Computed values

rhombohedral Rb2HfZr3O9 (R-3m) by r2SCAN → magnetic moment 0.00 μ_B/atom
hexagonal HfNi3B2 (P6222) by r2SCAN → magnetic moment 0.00 μ_B/atom
hexagonal Ti2Fe3Si (P63/mmc) by r2SCAN → magnetic moment 0.67 μ_B/atom
LiMg24Zr4 (I-43m) by r2SCAN → magnetic moment 0.00 μ_B/atom
triclinic Fe2AlTiO6 (P1) by r2SCAN+U → magnetic moment 0.00 μ_B/atom
hexagonal Zr2TaB6 (P6/mmm) by PBE → magnetic moment 0.00 μ_B/atom
hexagonal potassium sulphide (P63/mmc) by r2SCAN+rVV10 → magnetic moment 0.00 μ_B/atom
monoclinic AgTaI6 (C2/c) by r2SCAN+rVV10 → magnetic moment 0.00 μ_B/atom
orthorhombic iron diselenide (Cmce) by r2SCAN → magnetic moment 0.00 μ_B/atom
tetragonal Ni2Pd4CuZn (P4/mmm) by r2SCAN → magnetic moment 0.00 μ_B/atom
tetragonal Fe4Ni4C (I4/mmm) by r2SCAN → magnetic moment 1.49 μ_B/atom
tetragonal Th3GeO8 (I-42m) by r2SCAN → magnetic moment 0.00 μ_B/atom
tetragonal UW4C4 (I4/m) by PBE → magnetic moment 0.12 μ_B/atom
orthorhombic HfOs2B2 (Fddd) by r2SCAN → magnetic moment 0.00 μ_B/atom
Ti4C2N (P2/c) by r2SCAN → magnetic moment 0.00 μ_B/atom
Sm3Fe4ThO12 (R3) by HSE06 (remark: 4f moments left out) → magnetic moment 0.05 μ_B/atom
NaBeBP2 (I-4m2) by r2SCAN → magnetic moment 0.00 μ_B/atom
EuMnO2 (P4/mmm) by r2SCAN → magnetic moment 0.76 μ_B/atom
cubic GdMg3Hg4 (Im-3m) by r2SCAN → magnetic moment 0.97 μ_B/atom
trigonal CuCr4VS8 (P3m1) by r2SCAN → magnetic moment 0.00 μ_B/atom
orthorhombic BaSrSiO4 (Cmc21) by r2SCAN → magnetic moment 0.00 μ_B/atom
Li7NbN4 (I-42m) by r2SCAN → magnetic moment 0.00 μ_B/atom
orthorhombic Cs2AgAu (Cmcm) by r2SCAN → magnetic moment 0.00 μ_B/atom
Fe9N8 (R3m) by r2SCAN → magnetic moment 0.12 μ_B/atom
cubic LiTl2AlF6 (Fm-3m) by r2SCAN+rVV10 → magnetic moment 0.00 μ_B/atom
triclinic (NS2Cl2)2(S2O6) (P-1) by r2SCAN+D4 → magnetic moment 0.00 μ_B/atom
orthorhombic Bi4NiCoO8 (Pba2) by r2SCAN+U → magnetic moment 0.00 μ_B/atom
cubic Ra2BiScO6 (Fm-3m) by r2SCAN → magnetic moment 0.00 μ_B/atom
CsCrO2 (Fdd2) by r2SCAN+U → magnetic moment 0.75 μ_B/atom
FeIrCl6 (P-31m) by r2SCAN+U+rVV10 → magnetic moment 0.00 μ_B/atom
tetragonal ordered MgSe0.2S0.8 (I-4) by r2SCANh → magnetic moment 0.00 μ_B/atom
PbMn2O3(CO3) (P1) by r2SCAN+rVV10 → magnetic moment 0.10 μ_B/atom